First-principles data

Within r2SCAN+D3(BJ), Au2N2C2SO (Pm) (ε_biax = +3% in the (001) plane, all other strains zero) is found to have a calculated Eg (direct) of 2.307 eV. 2H-ScCuO2 (P63/mmc) (+3.38% shear strain between [0001] and [11-20]) was studied in rigid-ion Morse (force field), where its E(ε) − E(0) equals -0.416 meV atom⁻¹ and its σ_shear equals -0.302 GPa. RhIr7 (Fm-3m) was studied in HSE06, where its atomic volume equals 13.9 Å3/atom. GaSc2N3 (Immm) (-1.2% biaxial strain parallel to (001)) was studied in r2SCAN, where its E(ε) − E(0) equals 4.959 meV atom⁻¹ and its mean in-plane normal stress in the tension-positive convention equals -5.954 GPa. LaRa2SbO6 (R-3) (uniaxially strained by -0.75% along [11-20]) was studied in r2SCAN (remark: doubtful: the reference from which the result counts may be unsound), where its E(ε) − E(0) equals -0.052 meV atom⁻¹. Within PET-MAD-S 1.6 (machine-learned potential), Al3N2As (I-4m2) (remark: without LO-TO splitting) is found to have a highest Γ-point phonon frequency of 644 cm^-1. Within HSE03+SOC, ScBaO3 (Pm-3m) is found to have an atomic volume of 14.5 Å3/atom. Within r2SCAN, Mg2SrP2O8 (R-3) is found to have an ε(0) of 10.8. Within HSE06, La2InGa (P4/mmm) is found to have a calculated band gap Eg of 0.00 eV. AlAg2Pd2 (I4/mmm) was studied in PBEsol, where its electrical resistivity at 300 K equals 3.7 μΩ·cm. Within PET-OMat-S (machine-learned potential), Sn3As2SeS5 (P1) is found to have a Hill shear modulus of 12.79 GPa, an E_VRH of 33.87 GPa, a max. Γ phonon freq. (computed cell) of 346.1 cm^-1, a ΔE_mix vs. P-3 Sn3As2S6 and P-3 Sn3As2Se6 of 1.360 meV atom⁻¹, a Voigt-Reuss-Hill Poisson ratio ν_VRH of 0.324 and a longitudinal wave speed cL in a polycrystal of 3.405 km s⁻¹. ordered In0.5Al1.5NAs (P3m1) was studied in PBEsol, where its elastic stiffness constant C33 equals 197.6 GPa, its elastic stiffness constant C44 equals 32.16 GPa, its Voigt-Reuss-Hill Poisson ratio ν_VRH equals 0.345, its hardness (Vickers, empirical estimate) equals 5.067 GPa, its longitudinal wave speed cL in a polycrystal equals 5.625 km s⁻¹ and its isotropic aggregate VS equals 2.738 km s⁻¹. GaTi2P (Cmcm) (at the lattice parameters of Zr2GaP) was studied in r2SCAN, where its average nearest-neighbor distance equals 2.531 angstrom and its Ti-site bond distance averaged over the first neighbor shell equals 2.759 angstrom. PbPt2Zr2Si (R3m) was studied in WC, where its calculated Eg (direct) equals 1.208 eV. LaSi2TaO8 (I-4m2) was studied in SG4, where its hole eff. mass (directional harmonic avg.) equals 1.240 m_0. Within HSE06, V2HfC2 (R-3m) is found to have a lowest optical phonon frequency at Γ (imaginary shown as negative) of 139.1 cm^-1. Ag2RbH2F (I4/mmm) was studied in HSE06, where its lowest optical phonon frequency at Γ (imaginary shown as negative) equals -648.2 cm^-1. Within LDA (VWN), ZrPd6Sb (P4/mmm) is found to have a near-Fermi-level density of states (DOS, window half-width ≈ 0.2 eV) of 0.480 states/eV per atom. Pb3SnSTeSe2 (Pmm2) was studied in PBEsol, where its ΔEf equals -0.46 eV/atom. Within TASK, MgPd5 (Cmmm) (at 1.5 GPa) is found to have a near-Fermi-level density of states (DOS, window half-width ≈ 0.2 eV) of 0.913 states/eV per atom. Ba5AsP7 (Cm) was studied in PBEsol, where its lowest optical phonon frequency at Γ (imaginary shown as negative) equals 27.25 cm^-1. PtK2S2 (Immm) (+3% biaxial strain parallel to (010)) was studied in r2SCAN, where its maximum first-shell bond length around potassium equals 4.097 angstrom and its out-of-plane strain ε⊥ for the (010) orientation equals -2.026 %. Within SOGGA, SnK2Cl6 (P-3m1) (remark: doubtful) is found to have a hole eff. mass (directional harmonic avg.) of 1.588 m_0. Within PBEsol, ZrGe2O6 (P-31m) (+4.5% shear strain between [11-20] and [0001]) is found to have a calculated Eg (direct) of 3.594 eV. Within r2SCAN+rVV10, ordered W0.5Mo0.5Te1.25Se0.75 (Pm) is found to have an atomic volume of 24.0 Å3/atom. Within r2SCAN, FeLaRa2O6 (Fm-3m) (remark: not the ground state) is found to have a largest on-site spin moment of 2.569 Bohr magnetons. Al2GaN2As (P2_1) was studied in r2SCAN, where its electron band mass equals 0.22 m_0. Ti2Pt2Ni2InAl (P-4m2) (at 3 GPa) was studied in PBEsol, where its near-Fermi-level density of states (DOS, window half-width ≈ 0.2 eV) equals 0.792 states/eV per atom. Within r2SCAN, GaCa2Sr (P4/mmm) is found to have an electrical resistivity at 300 K of 27.0 μΩ·cm. Within HSE12s, TiSi (P21/m) is found to have an atomic volume of 14.5 Å3/atom. CuAsO4 (I-4) was studied in r2SCANh, where its calculated band gap Eg equals 1.82 eV. TeSe3O12 (P2) (shear strain of +3% between the [001] and [010] directions) was studied in HSE06, where its calculated band gap Eg equals 2.81 eV.